Simulation summary

Compound	Space group	System	Theory	Remark	Result
ScNiC2	P4/nmm, tetragonal	cell and coordinates from the r²SCAN meta-GGA	hybrid DFT (HSE06)	-	product of bulk resistivity and electron mean free path for current along a, with constant mean free path 14.3 ×10⁻¹⁶ Ω m²; (ρ₀λ)_c, constant mean free path 13.1 ×10⁻¹⁶ Ω m²; ρ_0λ from the directionally averaged conductivity in the constant-mean-free-path approximation 13.9 ×10⁻¹⁶ Ω m²
otherwise H-covered Si(001)-2×1	-	reaction SbH3(g) → SbH2* + H* (dissociative adsorption; SbH2 goes to the Ge atom and H to the Si atom) at the two atoms of one dimer (bare Si and bare Ge), 2.36 nm² cell	r2SCAN+rVV10	-	transition-state interatomic distance of the Sb–Ge bond made in the reaction 3.18 angstrom; transition-state interatomic distance of the H–Si bond made in the reaction 1.60 angstrom; transition-state interatomic distance of the Sb–H bond broken in the reaction 2.00 angstrom; lower bound on the TS imaginary frequency 51 cm-1
bixbyite indium oxide	Ia-3, cubic	Ga(In) center, charge +1, spin 1/2, on the In site with 6 O at a mean 2.18 Å, about C1 symmetry, nucleus: O with 4 In at 2.12 to 2.32 Å, 2.69 Å from the atom with the most spin	hybrid DFT (HSE06)	-	¹⁷O HFC principal value A_ii (lowest in magnitude) 6.08 MHz; principal component of A(¹⁷O) with the second-largest magnitude 6.50 MHz; largest-magnitude principal value of the ¹⁷O hyperfine tensor -58.4 MHz; core contribution to the ¹⁷O Fermi contact term 18.8 MHz
unsupported (111) nanosheet comprising 2 cationic layers of orthorhombic Pca21-Hf0.5Zr0.5O2	-	polar along c, Hf and Zr ordered in alternate layers, positive face carrying 1 extra OH⁻ and negative face 1 extra H⁺ per 45 Å²	r2SCAN+rVV10	not checked against measurements	mean QTAIM charge of the cations in cation plane 1 from the surface at the positive end of the polarization 2.65 e; mean QTAIM charge of the cations in cation plane 2 from the surface at the positive end of the polarization 2.64 e